Calculated properties

* La2PtCu3 (space group Fmmm): r²SCAN Drude plasma frequency 4.24 eV, rms electron group velocity at EF 4.28 ×10⁵ m/s, product of resistivity and mean free path 12.9 ×10⁻¹⁶ Ω m², lowest plasma frequency ωp 3.69 eV, largest principal value of ωp 4.54 eV, ρλ along the most favorable axis 11.4 ×10⁻¹⁶ Ω m²
* CaIrZn (space group Imma): r²SCAN Drude plasma frequency 3.71 eV, rms electron group velocity at EF 3.84 ×10⁵ m/s, product of resistivity and mean free path 16.1 ×10⁻¹⁶ Ω m², lowest plasma frequency ωp 3.20 eV, largest principal value of ωp 4.07 eV, ρλ along the most favorable axis 14.6 ×10⁻¹⁶ Ω m²